We ran r2SCAN+rVV10 on Mn2TeI2 (P-3m1) and found that its formation enthalpy is -0.69 eV per atom.
We ran r2SCAN meta-GGA on AgMg₂InTe₄ (Pc) and found that its formation enthalpy is -0.70 eV per atom.